Simulation summary

DFT (r2SCAN) run on BeCd3Mg2Se6 in P3m1 finished: CBM effective mass = 0.17 m₀
DFT (r2SCAN) run on rock-salt OSr in Fm-3m finished: CBM effective mass = 0.51 m₀; vs experiment: electron mass = 0.77 m_e (polaron, Hall mobility)
DFT (LDA) run on Hg2Pb3S4Se in I-4m2 finished: CBM effective mass = 1.02 m₀
r²SCAN+D3(BJ) run on C16H12Te2 in P2_1/c (remark: doubtful) finished: CBM effective mass = 6.99 m₀
vdW-DF-cx run on ordered Bi2S0.5Se1.5Te in R3m finished: CBM effective mass = 0.14 m₀
DFT (r2SCAN) run on Pb3SnTe4 in C2/m, +0.5% biaxial strain in the (001) plane finished: CBM effective mass = 0.15 m₀
AM05 run on AlH5Na2 in P4/mmm finished: CBM effective mass = 0.44 m₀
DFT-PBEsol run on AsMg2O6Y in R3 finished: CBM effective mass = 0.49 m₀
MS2 run on orthorhombic GeSr2 finished: CBM effective mass = 0.24 m₀
HSE06+D3 run on C6H14Se5 in C2, pressure: 3 GPa finished: CBM effective mass = 0.84 m₀
HSE06+D3 run on GaS in R-3m, under uniaxial strain of +2.4% in the [11-20] direction, other dimensions fixed finished: CBM effective mass = 0.22 m₀
WC run on AlF6NiTl in P312 finished: CBM effective mass = 5.45 m₀
DFT (r2SCAN) run on AlKTe2 in P4_2/m, biaxially strained by -1.5% in the (001) plane finished: CBM effective mass = 0.71 m₀
GLLB-SC run on BeSe5Zn4 in I-4 finished: CBM effective mass = 0.15 m₀
vdW-DF-cx run on BrPdSe in C2/m finished: CBM effective mass = 0.48 m₀
PBEsol+D3 run on CdSe in R-3m finished: CBM effective mass = 0.06 m₀; vs experiment: CdSe (phase not stated): electron mass = 0.13 m_e (300 K, zincblende and wurtzite not distinguished)
DFT-PBEsol run on AsBaCdF in P4/nmm, under uniaxial strain of +0.75% in the [001] direction finished: CBM effective mass = 0.25 m₀
DFT-PBEsol run on cubic BaO3Ti in Pm-3m, biaxially strained by -1.6% in the (001) plane finished: CBM effective mass = 0.56 m₀; vs experiment: BaO3Ti (P4mm): electron mass = 6.5 m_e (n-type)
r²SCAN+D3(BJ) run on Hf2PtS6 in P-3m1 finished: CBM effective mass = 0.59 m₀
HSE06+D3(BJ) run on C2I4O2Pt2 in C2/c (remark: doubtful) finished: CBM effective mass = 1.68 m₀
rSCAN run on PdS2Br6 in P-1, on the lattice of PdSe2Br6 finished: CBM effective mass = 1.75 m₀
hybrid DFT (HSE06) run on AcLaSeTe3Tl2 in C2/m, biaxially strained by +1% in the (001) plane, cell otherwise fixed finished: CBM effective mass = 0.67 m₀
DFT-PBEsol run on Al5As3Ga2P4 in R3m, biaxially strained by +0.5% in the (10-10) plane (remark: doubtful) finished: CBM effective mass = 0.34 m₀
DFT (r2SCAN) run on AsIn2S6SbSe2 in P1 (remark: doubtful) finished: CBM effective mass = 0.94 m₀